ruthenium silicide RuSi [Pm-3m], tungsten impurity atoms dissolved, rich limits set by the pure elements or spontaneous vacancies, ignoring other compounds by PBEsol on r²SCAN geometries (remark: the same calculation in r2SCAN missed its lab check; may not be converged with the cell's size; this route is in doubt) => Ru-rich equilibrium activation enthalpy of diffusion via V_Ru, with its most stable site as the zero of energy 5.27 eV, Q (V_Si mechanism, equilibrium, Ru-rich, from the most stable site) 4.63 eV, Q (V_Ru mechanism, equilibrium, Si-rich, from the most stable site) 4.35 eV, Si-rich equilibrium activation enthalpy of diffusion via V_Si, with its most stable site as the zero of energy 7.39 eV
Ru-Ti compound RuTi [Pm-3m], gold impurity atoms dissolved, rich limits set by the pure elements or spontaneous vacancies, ignoring other compounds by RPBE on r²SCAN geometries (remark: the same calculation in r2SCAN missed its lab check; this route is in doubt) => Ru-rich equilibrium activation enthalpy of diffusion via V_Ru, with its most stable site as the zero of energy 6.91 eV, Q (V_Ru mechanism, equilibrium, Ti-rich, from the most stable site) 4.56 eV